When monoclinic ordered Ta2In0.5Ga0.5 (C2/m) (+2% biaxial strain in the (001) plane) is calculated with r2SCAN, the maximum distance from In to its first-shell neighbors is 3.009 Å and the relative change in the (001) interplanar spacing is -2.619 %.

When monoclinic Hf5TiRh8In2 (P2/m) (+2.4% biaxial strain in the (100) plane) is calculated with r2SCAN, the maximum distance from In to its first-shell neighbors is 3.300 Å and the relative change in the (100) interplanar spacing is -2.025 %.

When orthorhombic IrIn2BiO8 (Cmmm) (-0.8% biaxial strain in the (001) plane) is calculated with r2SCAN, the maximum distance from In to its first-shell neighbors is 2.170 Å and the relative change in the (001) interplanar spacing is 0.537 %.

We ran HSE06 on orthorhombic In2Al3As3Sb2 (Imm2) (+1% biaxial strain in the (001) plane) and found that its maximum distance from In to its first-shell neighbors is 2.771 Å and its relative change in the (001) interplanar spacing is -1.005 %.

When monoclinic In2ZrSe3 (P21/m) (+2.4% biaxial strain in the (010) plane) is calculated with r2SCAN+rVV10, the maximum distance from In to its first-shell neighbors is 3.695 Å and the relative change in the (010) interplanar spacing is -0.574 %.

We ran r2SCAN on orthorhombic Mg2In4AlZnSn4 (I222) and found that its maximum distance from In to its first-shell neighbors is 3.353 Å.

When brownmillerite-type Sr2In2O5 (-0.8% biaxial strain in the (100) plane) is calculated with r2SCAN, the maximum distance from In to its first-shell neighbors is 2.275 Å and the relative change in the (100) interplanar spacing is 0.848 %.

We ran r2SCAN on orthorhombic In2GaP2As (Immm) (at 15 GPa) and found that its maximum distance from In to its first-shell neighbors is 2.698 Å and its ΔV/V_0 is -12.41 %.

When orthorhombic InAl3PAs3 (Pmm2) (-2.4% uniaxial strain along [001]) is calculated with HSE06, the maximum distance from In to its first-shell neighbors is 2.593 Å and the average strain perpendicular to the loading direction is 0.815 %.

We ran r2SCAN on orthorhombic Cd3In2Al (Cmmm) (-1.2% biaxial strain in the (001) plane) and found that its maximum distance from In to its first-shell neighbors is 3.672 Å and its relative change in the (001) interplanar spacing is 1.133 %.

When orthorhombic Ag13In3 (Amm2) (+2% uniaxial strain along [100]) is calculated with r2SCAN, the maximum distance from In to its first-shell neighbors is 3.159 Å and the average strain perpendicular to the loading direction is -0.847 %.

We ran PBEsol on orthorhombic InAlPAs (Pmm2) (+1.5% uniaxial strain along [001]) and found that its maximum distance from In to its first-shell neighbors is 2.605 Å and its average strain perpendicular to the loading direction is -0.507 %.